DFT results

| Formula | Space group | Case | Functional | Result | measured |
|---|---|---|---|---|---|
| lanthanum stannate pyrochlore | - | uniaxial ε_[110] = +3%, ε⊥ = 0 | HSEsol | calculated smallest direct gap 4.026 eV | unstrained La2Sn2O7 (pyrochlore, Fd-3m): band gap 4.5 eV |
| Sr2CdO3 | I4/mmm | - | GGA-PBEsol | shear modulus (Hill average) 55.92 GPa; Young's modulus (Hill average) 141.3 GPa; elastic constant C11 166.6 GPa; elastic constant C12 68.18 GPa; elastic constant C13 59.18 GPa | - |